DFT results

LaAgZnF6 (P42nm) was studied in r2SCAN, where its silver electric field gradient (V_zz) equals -3.84 ×10²¹ V/m², its electric field gradient asymmetry η at the silver nucleus equals 0.54, its lanthanum electric field gradient (V_zz) equals 8.51 ×10²¹ V/m², its electric field gradient asymmetry η at the lanthanum nucleus equals 0.47, its magnitude of e²qQ/h at the La site equals 42.4 MHz and its highest-frequency La NQR line equals 8.87 MHz.

BaSr2Al4 (Immm) was studied in r2SCAN, where its barium electric field gradient (V_zz) equals -3.08 ×10²¹ V/m², its electric field gradient asymmetry η at the barium nucleus equals 0.56, its magnitude of e²qQ/h at the Ba site equals 17.5 MHz, its highest-frequency Ba NQR line equals 9.22 MHz, its strontium electric field gradient (V_zz) equals 1.17 ×10²¹ V/m² and its electric field gradient asymmetry η at the strontium nucleus equals 0.34.

Within r²SCAN+rVV10, Ga2S3 (R-3m) is found to have a gallium electric field gradient (V_zz) of 5.02 ×10²¹ V/m², an electric field gradient asymmetry η at the gallium nucleus of 0.00, a magnitude of e²qQ/h at the Ga site of 20.7 MHz and a highest-frequency Ga NQR line of 10.4 MHz.

HoMnSi (Pnma) was studied in r2SCAN, where its manganese electric field gradient (V_zz) equals 1.84 ×10²¹ V/m², its electric field gradient asymmetry η at the manganese nucleus equals 0.87, its magnitude of e²qQ/h at the Mn site equals 14.7 MHz, its highest-frequency Mn NQR line equals 3.97 MHz, its silicon electric field gradient (V_zz) equals 1.81 ×10²¹ V/m² and its electric field gradient asymmetry η at the silicon nucleus equals 0.36.